| formula | case | theory | remark | upper limit of log10 k∞ (k∞ in s⁻¹) at 200 °C | upper limit of log10 k∞ (k∞ in s⁻¹) at 300 °C | upper limit of log10 k∞ (k∞ in s⁻¹) at 400 °C |
|---|---|---|---|---|---|---|
| gas-phase reaction W(CO)5(NCMe) → W(CO)4(NCMe) + CO | NCMe: acetonitrile | a collision-limit estimate on PBE0-D3(BJ) | not checked against measurements | -1.2 | 2.4 | 4.9 |
| gas-phase reaction Li(NMe2) → Li + NMe2 | - | a collision-limit estimate on r2SCAN-D4//PBE0-D3(BJ) | not checked against measurements | -6.8 | -2.8 | 0.1 |
| gas-phase reaction RhCp(C2H4)2 → RhCp(C2H4) + C2H4 | - | a collision-limit estimate on ωB97M-V//PBE0-D3(BJ) | not checked against measurements | 0.8 | 3.8 | 5.9 |
| gas-phase reaction TaCl4(OiPr) → TaCl4 + OiPr | - | a collision-limit estimate on r2SCAN-D4//PBE0-D3(BJ) | not checked against measurements | -23.8 | -16.2 | -10.9 |
| gas-phase reaction BiBr3 → BiBr2 + Br | - | a collision-limit estimate on PBE0-D3(BJ) | not checked against measurements | -10.4 | -5.6 | -2.2 |
| the gas-phase reaction AlH3(SMe2) → AlH3 + Me2S | - | a collision-limit estimate on CCSD(T)//PBE0-D3(BJ) | not checked against measurements | 7.3 | 8.9 | 10.0 |
| gas-phase reaction Rh(MeCp)(C4H6) → Rh(C4H6) + MeCp | C4H6: butadiene | a collision-limit estimate on CCSD(T)//PBE0-D3(BJ) | not checked against measurements | -29.3 | -20.5 | -14.3 |
| gas-phase reaction Pt(PMe3)3 → Pt(PMe3)2 + PMe3 | - | a collision-limit estimate on CCSD(T)//PBE0-D3(BJ) | not checked against measurements | 8.1 | 9.9 | 11.1 |
| gas-phase reaction InF(OH)2 → In(OH)2 + F | - | a collision-limit estimate on r2SCAN-D4//PBE0-D3(BJ) | not checked against measurements | -31.3 | -22.9 | -16.9 |
| gas-phase reaction BMe2(NEt2) → BMe2 + NEt2 | - | a collision-limit estimate on ωB97M(2)//PBE0-D3(BJ) | not checked against measurements | -37.1 | -27.1 | -20.0 |
| gas-phase reaction SiH3Me → SiH3 + Me | - | a collision-limit estimate on CCSD(T)//PBE0-D3(BJ) | not checked against measurements | -22.2 | -15.2 | -10.2 |
| the gas-phase reaction Sn(iBu)Cl3 → SnCl3 + iBu | - | a collision-limit estimate on CCSD(T)//PBE0-D3(BJ) | not checked against measurements | -11.8 | -6.3 | -2.3 |
| gas-phase reaction B(iBu)3 → B(iBu)2 + iBu | - | a collision-limit estimate on PBE0-D3(BJ) | not checked against measurements | -22.5 | -14.8 | -9.4 |
| gas-phase reaction SiCl2 → SiCl + Cl | - | a collision-limit estimate on r2SCAN-D4//PBE0-D3(BJ) | not checked against measurements | -31.6 | -23.2 | -17.4 |
| gas-phase reaction VCl2 → VCl + Cl | - | a collision-limit estimate on ωB97M-V//PBE0-D3(BJ) | not checked against measurements | -34.0 | -25.1 | -18.8 |
| the gas-phase reaction Ni(iPrCp)2 → Ni(iPrCp) + iPrCp | - | a collision-limit estimate on PBE0-D3(BJ) | not checked against measurements | -17.3 | -10.6 | -5.9 |
| gas-phase reaction Sr(acnac)2 → Sr(acnac) + acnac | acnac: 4-methylamino-3-penten-2-onato | a collision-limit estimate on CCSD(T)//PBE0-D3(BJ) | not checked against measurements | -28.7 | -20.2 | -14.2 |
| the gas-phase reaction AlBr3(AsH3) → AlBr3 + AsH3 | - | a collision-limit estimate on r2SCAN-D4//PBE0-D3(BJ) | not checked against measurements | 10.8 | 12.0 | 12.7 |
| gas-phase reaction Ta(NtBu)F3 → Ta(NtBu)F2 + F | - | a collision-limit estimate on ωB97M(2)//PBE0-D3(BJ) | not checked against measurements | -49.9 | -38.0 | -29.6 |
| the gas-phase reaction LaCp2(NMe2) → LaCp2 + NMe2 | - | a collision-limit estimate on ωB97M(2)//PBE0-D3(BJ) | not checked against measurements | -18.7 | -12.1 | -7.6 |
| the gas-phase reaction NH2I → NHI + H | - | a collision-limit estimate on CCSD(T)//PBE0-D3(BJ) | not checked against measurements | -27.1 | -19.4 | -14.0 |
| gas-phase reaction BCl → B + Cl | - | a collision-limit estimate on PBE0-D3(BJ) | not checked against measurements | -40.7 | -30.9 | -24.0 |
| gas-phase reaction GeCl3(OiPr) → GeCl3 + OiPr | - | a collision-limit estimate on PBE0-D3(BJ) | not checked against measurements | -18.0 | -11.4 | -6.7 |
| gas-phase reaction SiCl3(OtBu) → SiCl2(OtBu) + Cl | - | a collision-limit estimate on PBE0-D3(BJ) | not checked against measurements | -32.9 | -24.1 | -18.0 |